crystal, space group, method, theoretical absorption onset energy minus bandgap [eV], direct absorption edge (α = 10 μm⁻¹) [eV], direct-transition absorption coefficient α(589 nm) [per μm], maximum theoretical PV efficiency for a 0.5-micrometer-thick absorber (direct absorption only) [%]
K₂CaYbBi₂, "P4̄m2, no. 115", r2SCAN+rVV10 shifted to the HSE06 gap, 0.24, 1.70, 7.8, 26.3
CdAu₂I₄, "I4̄, no. 82", r2SCAN+rVV10 shifted to the HSE06 gap, 0.03, 3.13, 3.1, 22.8
BaInAsO, "Pmc2₁, no. 26", r2SCAN+rVV10 shifted to the HSE06 gap, 0.92, 2.57, 1.5, 14.2
Ta₂Ru₃Ge₂, "R3m, no. 160", r2SCAN shifted to the HSE06 gap, 0.90, 1.95, 18, 10.7
Tl₃NpBr₇, "Cm, no. 8", r2SCAN+rVV10 shifted to the HSE06 gap, 0.09, 3.17, 2.6, 20.8
Cs₂PdI₂Cl₂, "Pmm2, no. 25", r2SCAN+rVV10 shifted to the HSE06 gap, 0.70, 3.14, 0.00, 4.5
alpha-TeI, -, r2SCAN+rVV10 shifted to the HSE06 gap, 0.43, 2.12, 9.7, 19.8
KPbMgCl6, P-31c, r2SCAN+rVV10 shifted to the HSE06 gap, 0.06, 0.94, 0.91, 8.2
BiP₄O₁₂, "C2/c, no. 15", r2SCAN shifted to the HSE06 gap, 0.54, 1.57, 22, 14.8
Rb2NaVS4, Fddd, r2SCAN+rVV10 shifted to the HSE06 gap, 0.14, 3.06, 0.00, 6.3
AgI, P63mc, r2SCAN shifted to the HSE06 gap + SOC, 0.11, 3.71, 0.00, 14.9
ordered Cs₁.₅Rb₁.₅Bi, "P3m1, no. 156", r2SCAN+rVV10 shifted to the HSE06 gap, 0.34, 1.55, 22, 5.7
AgP₃S₆, "P2/c, no. 13", r2SCAN+rVV10 shifted to the HSE06 gap, 0.23, 2.90, 0.00, 7.1
ordered Na₁.₅Li₀.₅NpN₃, "C2/m, no. 12", r2SCAN shifted to the HSE06 gap, 0.16, 2.38, 0.00, 16.4
K₃Na₂SnP₃, "Cmce, no. 64", r2SCAN+rVV10 shifted to the HSE06 gap, 0.12, 2.42, 2.7, 22.2
K₂InVBr₆, "P1̄, no. 2", r2SCAN+U+rVV10 shifted to the HSE06 gap, 0.02, 1.25, 0.44, 28.2